Calculated properties

Task: estimate the DFT-PBEsol result for RuCo3Zr4Si4 (#2) (remark: doubtful: it relaxed to a cell whose proportions differ from the given one's by over 8%).
Answer: volume 14.8 Å³ per atom